Calculated properties

Q: What does WC give for MnGaSi [I4/mmm, #139] (ε_biax = +2% in the (001) plane)?
A: The density of states within about 0.2 eV of the Fermi level is 0.540 states/eV per atom.

Task: estimate the LDA result for Ba4GeP [P4/mmm, #123] (under +5.4% shear between [110] and [001]).
Answer: density of states within about 0.2 eV of the Fermi level 0.787 states/eV per atom, energy relative to the unstrained cell 1.475 meV/atom and shear stress 0.261 GPa

Q: What does r2SCAN give for Ba2SrAg [P4mm, #99] (at the lattice parameters of Ba2SrZn)?
A: The density of states within about 0.2 eV of the Fermi level is 0.996 states/eV per atom, the mean Fermi velocity is 3.187 10⁵ m/s, the Drude plasma energy (mean over directions) is 2.610 eV, the Drude plasma energy (in the basal plane) is 2.441 eV, the Drude plasma energy (along c) is 2.917 eV and the resistivity times mean free path, ρλ (mean over directions) is 26.21 10⁻¹⁶ Ω m².

Task: estimate the HSE06 result for NiCu2 [P-3m1] (+2.25% uniaxial strain along [11-20]).
Answer: density of states within about 0.2 eV of the Fermi level 0.381 states/eV per atom, mean Fermi velocity 7.266 10⁵ m/s, energy relative to the unstrained cell 1.715 meV/atom and uniaxial stress, positive in tension 2.725 GPa

Q: What does r2SCAN give for Y3Ir2CuAl3 [P-62m] (on the lattice of Y3Ni2CuAl3)?
A: The density of states within about 0.2 eV of the Fermi level is 0.489 states/eV per atom.

Q: What does r2SCAN give for HfZrAg2 [P4mm]?
A: The density of states within about 0.2 eV of the Fermi level is 0.529 states/eV per atom, the mean Fermi velocity is 4.725 10⁵ m/s, the Drude plasma energy (mean over directions) is 4.385 eV, the Drude plasma energy (in the basal plane) is 4.566 eV, the Drude plasma energy (along c) is 3.998 eV and the resistivity times mean free path, ρλ (mean over directions) is 13.73 10⁻¹⁶ Ω m².

Q: What does r2SCAN give for In2CoNiSb2 [R3m, #160] (ε_biax = +0.5% in the (10-10) plane)?
A: The density of states within about 0.2 eV of the Fermi level is 0.305 states/eV per atom, the energy relative to the unstrained cell is 0.481 meV/atom and the mean in-plane stress, positive in tension is 0.784 GPa.

Q: What does PBEsol give for CaAg4P2 [Cmmm] (at 10 GPa)?
A: The density of states within about 0.2 eV of the Fermi level is 0.235 states/eV per atom.

Task: estimate the r2SCAN result for Rh5Sn3 [Cmmm].
Answer: density of states within about 0.2 eV of the Fermi level 0.528 states/eV per atom

Q: What does HSE06 give for V3Ru [Immm, #71] (at the lattice parameters of Nb3Ru)?
A: The density of states within about 0.2 eV of the Fermi level is 0.601 states/eV per atom and the mean Fermi velocity is 3.975 10⁵ m/s.

Task: estimate the r2SCAN result for MoPd2 [Immm, #71].
Answer: density of states within about 0.2 eV of the Fermi level 0.659 states/eV per atom, mean Fermi velocity 4.797 10⁵ m/s, Drude plasma energy (mean over directions) 5.633 eV and resistivity times mean free path, ρλ (mean over directions) 8.670 10⁻¹⁶ Ω m²

Q: What does PBEsol give for In2Al2AsSb3 [R3m, #160] (at the lattice parameters of In2Al2PSb3)?
A: The density of states within about 0.2 eV of the Fermi level is 0.039 states/eV per atom.

Q: What does HSE06 give for WMo2 [P-1, #2] (ε_biax = +3% in the (010) plane)?
A: The density of states within about 0.2 eV of the Fermi level is 0.408 states/eV per atom, the energy relative to the unstrained cell is 43.13 meV/atom and the mean in-plane stress, positive in tension is 14.15 GPa.

Task: estimate the vdW-DF-cx result for Pt2ZnCu5 [I4/mmm].
Answer: density of states within about 0.2 eV of the Fermi level 0.228 states/eV per atom

Q: What does LDA give for Cd7Sn [Fm-3m]?
A: The density of states within about 0.2 eV of the Fermi level is 0.352 states/eV per atom.

Task: estimate the PBEsol result for TiHfSSe3 [P3m1, #156] (at a pressure of 0.5 GPa).
Answer: density of states within about 0.2 eV of the Fermi level 0.171 states/eV per atom

Q: What does LDA give for TaMo2 [Fd-3m]?
A: The density of states within about 0.2 eV of the Fermi level is 1.093 states/eV per atom.

Task: estimate the optB86b-vdW result for Rb2KPdCl5F [Cm] (remark: doubtful: the average over energy may be far from the value at the Fermi level itself, and can even change the other way).
Answer: density of states within about 0.2 eV of the Fermi level 0.517 states/eV per atom

Q: What does PBEsol give for CuO [P4_2/mmc, #131] (-2.4% axial strain in the [100] direction)?
A: The density of states within about 0.2 eV of the Fermi level is 0.561 states/eV per atom, the mean Fermi velocity is 2.954 10⁵ m/s, the energy relative to the unstrained cell is 3.394 meV/atom and the uniaxial stress, positive in tension is -3.920 GPa.

Task: estimate the optB86b-vdW result for BaSrPt2Ge6 [Amm2, #38] (uniaxial strain ∥ [001]: -1.5%, transverse dimensions constant).
Answer: density of states within about 0.2 eV of the Fermi level 0.325 states/eV per atom

Task: estimate the r2SCAN result for Ti2Mo [Fmmm, #69] (at the lattice parameters of V2Mo).
Answer: density of states within about 0.2 eV of the Fermi level 1.326 states/eV per atom, mean Fermi velocity 3.285 10⁵ m/s, Drude plasma energy (mean over directions) 6.214 eV and resistivity times mean free path, ρλ (mean over directions) 5.609 10⁻¹⁶ Ω m²

Task: estimate the optB88-vdW result for Ta2SiGe [Amm2, #38] (remark: doubtful: it relaxed to a cell whose proportions differ from the given one's by over 8%).
Answer: density of states within about 0.2 eV of the Fermi level 0.727 states/eV per atom and mean Fermi velocity 3.710 10⁵ m/s

Q: What does HSEsol give for Gd3AlC [Pm-3m] (-2.4% biaxial strain in the (001) plane)?
A: The density of states within about 0.2 eV of the Fermi level is 0.310 states/eV per atom, the spin polarisation near the Fermi level is -13.01 %, the largest spin moment on one atom is 7.031 μB, the energy relative to the unstrained cell is 17.23 meV/atom and the mean in-plane stress, positive in tension is -5.038 GPa.

Q: What does PBEsol give for SnY3C [Pm-3m, #221]?
A: The density of states within about 0.2 eV of the Fermi level is 0.425 states/eV per atom, the Drude plasma energy (mean over directions) is 3.109 eV and the resistivity times mean free path, ρλ (mean over directions) is 22.87 10⁻¹⁶ Ω m².

Task: estimate the LDA result for MgNb2Ni3 [P4/mmm, #123] (ε_biax = -1.6% in the (001) plane).
Answer: density of states within about 0.2 eV of the Fermi level 0.659 states/eV per atom

Q: What does r2SCAN give for ScAg2In4 [P4/mmm, #123]?
A: The density of states within about 0.2 eV of the Fermi level is 0.375 states/eV per atom.

Task: estimate the r2SCAN result for HfTaSi2 [P4/mmm, #123].
Answer: density of states within about 0.2 eV of the Fermi level 0.570 states/eV per atom, mean Fermi velocity 5.665 10⁵ m/s, Drude plasma energy (mean over directions) 7.073 eV, Drude plasma energy (in the basal plane) 7.217 eV, Drude plasma energy (along c) 6.776 eV and resistivity times mean free path, ρλ (mean over directions) 7.541 10⁻¹⁶ Ω m²

Task: estimate the r2SCAN result for PdAuAgIn [Pmmm, #47] (at the lattice parameters of PdAuCuIn).
Answer: density of states within about 0.2 eV of the Fermi level 0.354 states/eV per atom, mean Fermi velocity 8.262 10⁵ m/s, Drude plasma energy (mean over directions) 7.336 eV and resistivity times mean free path, ρλ (mean over directions) 9.368 10⁻¹⁶ Ω m²

Q: What does vdW-DF-cx give for V2WNb2 [R-3m, #166]?
A: The density of states within about 0.2 eV of the Fermi level is 1.286 states/eV per atom.

Task: estimate the r2SCAN result for TiNbGe [P-62m, #189].
Answer: density of states within about 0.2 eV of the Fermi level 0.680 states/eV per atom

Q: What does HSE06 give for IrPdCuGa [F-43m, #216]?
A: The density of states within about 0.2 eV of the Fermi level is 0.257 states/eV per atom, the mean Fermi velocity is 7.514 10⁵ m/s, the shear modulus (Hill average) is 77.62 GPa, the Young's modulus (Hill average) is 207.0 GPa, the elastic constant C11 is 270.7 GPa and the elastic constant C12 is 175.7 GPa.

Task: estimate the HISS result for CaLaSi2 [Cmcm, #63].
Answer: density of states within about 0.2 eV of the Fermi level 0.404 states/eV per atom